Simulation summary

Calculations on the (110) HfNbOs2 surface (Fm-3m, #225) with r2SCAN meta-GGA yield an E_surf of 2.04 J/m².

With r2SCAN meta-GGA, we obtain for the (100) C15 TaV2 surface (Fd-3m, #227) an E_surf of 3.02 J/m².

With r2SCAN meta-GGA, we obtain for the (0001) TlNdS2 surface (R-3m, #166) (terminated at a different atomic plane) (remark: may be polar) an E_surf of 0.77 J/m².

With r2SCAN meta-GGA, we obtain for the (110) MoSi2-type Au2Al surface an E_surf of 0.77 J/m².

With DFT (PBE), we obtain for the (001) surface of La2Sb (I4/mmm) an E_surf of 0.58 J/m².

Calculations on the (221) surface of L12 Mg3In (Pm-3m) with r2SCAN meta-GGA yield an E_surf of 0.68 J/m².

With r2SCAN meta-GGA, we obtain for the (010) B33 HfNi surface (without spin polarization) an E_surf of 1.81 J/m².

With r2SCAN meta-GGA, we obtain for the (0001) MoOs2B surface (P-6m2, #187) an E_surf of 3.16 J/m².

With r2SCAN meta-GGA, we obtain for the (112) Ti3MoAl2 surface (I4/mmm, #139) an E_surf of 2.25 J/m².

With r2SCAN meta-GGA, we obtain for the (110) surface of YHg (Pm-3m) an E_surf of 1.02 J/m².

Calculations on the (111) Sc2OsCu surface (Fm-3m, #225) (terminated at a different atomic plane) with r2SCAN meta-GGA yield an E_surf of 1.70 J/m².

With r2SCAN meta-GGA, we obtain for the (10-11) Th2Ru3Ir3B4 surface (P6/mmm, #191) an E_surf of 2.09 J/m².

Calculations on the (11-20) Zr6CoTl2 surface (P-62m, #189) with r2SCAN meta-GGA yield an E_surf of 1.41 J/m².

With r2SCAN meta-GGA, we obtain for the (150) NbMoB surface (Cmcm, #63) an E_surf of 3.16 J/m².

Calculations on the (111) B33 ZrNi surface (without spin polarization) with r2SCAN meta-GGA yield an E_surf of 1.82 J/m².

Calculations on the (20-1) surface of Bi2OCl2F2 (C2/m) with r2SCAN+rVV10 yield an E_surf of 0.24 J/m².

Calculations on the (010) Ca2TiO4 surface (Pnma, #62) with r2SCAN meta-GGA yield an E_surf of 0.91 J/m².

Calculations on the (10-11) Y2PdSi3 surface (P6/mmm, #191) with r2SCAN meta-GGA yield an E_surf of 1.52 J/m².

Calculations on the (110) CsCl-type YPd surface with r2SCAN meta-GGA yield an E_surf of 1.10 J/m².

Calculations on the (11-20) URu3B2 surface (P6/mmm, #191) with r2SCAN meta-GGA yield an E_surf of 2.41 J/m².

Calculations on the (113) TiMoB2 surface (Amm2, #38) with r2SCAN meta-GGA yield an E_surf of 3.53 J/m².

Calculations on the (311) rock-salt SnSe surface (Fm-3m, #225) with DFT (PBE) yield an E_surf of 0.20 J/m².

With r2SCAN meta-GGA, we obtain for the (211) Re4CoSi surface (I422, #97) (without spin polarization) an E_surf of 3.12 J/m².

With r2SCAN meta-GGA, we obtain for the (101) D022 VAl3 surface an E_surf of 2.03 J/m².

Calculations on the (111) surface of B2 YIr (Pm-3m) with r2SCAN meta-GGA yield an E_surf of 1.71 J/m².

With r2SCAN meta-GGA, we obtain for the (111) YPt2Sn surface (Fm-3m, #225) an E_surf of 0.89 J/m².

Calculations on the (001) ThNI surface (P4/nmm, #129) with r2SCAN+D4 yield an E_surf of 0.11 J/m².

Calculations on the (110) LuNbOs2 surface (P4/mmm, #123) with r2SCAN meta-GGA yield an E_surf of 2.38 J/m².

Calculations on the (110) surface of ScTiNi2 (Fm-3m) (no spin) with r2SCAN meta-GGA yield an E_surf of 1.44 J/m².

With r2SCAN meta-GGA, we obtain for the (100) Zr2RuCd surface (Fm-3m, #225) (terminated at a different atomic plane) an E_surf of 1.67 J/m².

With r2SCAN meta-GGA, we obtain for the (0001) surface of geikielite (MgTiO3) (R-3) an E_surf of 1.21 J/m².

With r2SCAN meta-GGA, we obtain for the (110) HfZn surface (Pm-3m, #221) an E_surf of 1.95 J/m².